Crystal & Case & Theory & Remark & Result \\
\hline
HfO2 (amorphous, 6.7 surface F per nm²) & reaction F* + HfCl4 → Cl* + HfFCl3 at a full inhibitor layer of aniline (bound by aniline → aniline*; 3.3 per nm²), 1.19 nm² cell, gas at 10 Pa & transition-state theory on optB88-vdW//r2SCAN+rVV10 & not checked against measurements; from a constrained structure, not a true saddle; one patch of a glass that a learned potential made; the slab has a lower form; the top may be a constrained point on the way into the layer; with estimated vibrations & log₁₀ of the net reaction rate per surface site (s⁻¹) at 150 °C, side reactions ignored -1.2; log₁₀ of the net reaction rate per surface site (s⁻¹) at 250 °C, side reactions ignored -1.2; log₁₀ of the net reaction rate per surface site (s⁻¹) at 350 °C, side reactions ignored -1.1 \\
bare TiN(100) & reaction [C4H9S]* + InMe3 → Me* + [C4H9S]InMe2 (InMe3 = trimethylindium) at a full inhibitor layer of butanethiol (bound by BuSH → C4H9S* + ½ H2; 5.6 per nm²), 1.78 nm² cell, gas at 10 Pa & transition-state theory on rev-vdW-DF2//r2SCAN+rVV10 & not checked against measurements; from a constrained structure, not a true saddle; in the adsorbed product the ligand only bridges to the surface; other bonds change too; the constraint may raise the top; the reference layer relaxed to a lower form; with estimated vibrations & common logarithm of the rate coefficient for the reverse process (per second) at 250 °C 8.3 \\
bare Ru(0001) & reaction [C8H18O3P]H* + Ru(EtCp)2 → [C8H18O3P]Ru(EtCp)* + EtCpH (Ru(EtCp)2 = bis(ethylcyclopentadienyl)ruthenium) at a full inhibitor layer of octylphosphonic acid (bound by OctPO3H2 → PC8H18O3* + ½ H2; 5.7 per nm²), less one molecule per cell,, 1.57 nm² cell & r2SCAN+rVV10 & an inhibitor lifts off the surface, over an unknown barrier; an unconfirmed saddle; the reference layer relaxed to a lower form & reacting H-C distance at the transition state 1.41 Å; reacting Ru-O distance at the transition state 2.21 Å; reacting O-H distance at the transition state 1.18 Å; shortest reacting Ru–C bond distance in the transition-state structure, of 5 2.26 Å; reacting Ru-C distance at the transition state, longest of 5 3.12 Å \\
clean (111) surface of copper & reaction HfI4 → HfI3* + I* at a full inhibitor layer of butylphosphonic acid (bound by BuPO3H2 → PC4H10O3* + ½ H2; 5.4 per nm²), less one molecule per cell,, 1.48 nm² cell & optB88-vdW//r2SCAN+rVV10 & not checked against measurements; the inhibitors move aside, over an unknown barrier; the reference layer relaxed to a lower form & ΔE_rxn (separated reactants → adsorbed products) -0.67 eV \\
bare W(110) & bis(tert-butylimido)bis(dimethylamido)molybdenum adsorbed on a full inhibitor layer of butanethiol (bound by BuSH → C4H9S* + ½ H2; 6.1 per nm²), less one molecule per cell,, 1.48 nm² cell, gas at 10 Pa & transition-state theory on r2SCAN+rVV10 & not checked against measurements; the reference layer relaxed to a lower form; with estimated vibrations & log10(equilibrium coverage) of the molecularly adsorbed species at 250 °C, as a fraction of sites and with reactions neglected -9.3 \\
a-SiO2 slab with 4.1 surface OH per nm² & reaction O-H* + MoCl5 → O-MoCl4* + HCl at a full inhibitor layer of phenol (bound by phenol + OH* → C6H5O* + H2O; 4.1 per nm²), less one molecule per cell,, 1.45 nm² cell & r2SCAN+rVV10 & one patch of a glass that a learned potential made; the slab has a lower form & reacting H-Cl distance at the transition state 1.39 Å; reacting Mo-O distance at the transition state 2.06 Å; reacting O-H distance at the transition state 1.45 Å; reacting Mo-Cl distance at the transition state 2.72 Å \\
Al2O3 (amorphous, bare surface) & reaction Ru(dmbd)(CO)3 → RuC9H10O3* (in which its C bonds to the surface's O; Ru(dmbd)(CO)3 = tricarbonyl(2,3-dimethylbutadiene)ruthenium), 1.11 nm² cell & rev-vdW-DF2//r2SCAN+rVV10 & r2SCAN+rVV10 missed its lab check on barriers; one patch of a glass that a learned potential made & ΔE‡ (from the adsorbed state) 0.47 eV; apparent activation energy relative to the separated reactants -0.58 eV \\